{"formula": "Tl₃ClBr₂", "sg": "#164", "xc": "DFT-PBEsol", "remark": "doubtful", "electron effective mass [m_e]": 0.30}
{"formula": "Pb₃Ga₂O₆", "sg": "#139", "xc": "TASK", "electron effective mass [m_e]": 0.46}
{"formula": "Hf2PtSSe5", "sg": "P3m1", "xc": "EV93", "electron effective mass [m_e]": 0.52}
{"formula": "NaSr₂AgCl₆", "sg": "#146", "xc": "DFT-PBEsol", "electron effective mass [m_e]": 0.43}
{"formula": "B₇N₂P₄As", "sg": "#160", "xc": "hybrid DFT (HSE06)", "remark": "doubtful", "electron effective mass [m_e]": 0.39}
{"formula": "AlInS₂Se", "sg": "#9", "xc": "DFT-PBEsol", "electron effective mass [m_e]": 0.27}
{"formula": "NaInTiF₆", "sg": "#149", "xc": "DFT (LDA)", "remark": "doubtful", "electron effective mass [m_e]": 4.25}
{"formula": "Ba4Y3LuO10", "sg": "Cm", "xc": "r²SCAN+D3(BJ)-ATM", "electron effective mass [m_e]": 0.54}
{"formula": "MgHfO₃", "sg": "#148", "xc": "LDA (VWN)", "electron effective mass [m_e]": 1.97}
{"formula": "BAl₂P₂As", "sg": "#156", "xc": "MVS", "electron effective mass [m_e]": 0.20}
{"formula": "Li₂Sr₂PAs", "sg": "#187", "xc": "DFT (r2SCAN)", "electron effective mass [m_e]": 0.45}
{"formula": "YGe₂TaO₈", "sg": "#82", "xc": "hybrid DFT (HSE06)", "electron effective mass [m_e]": 1.53}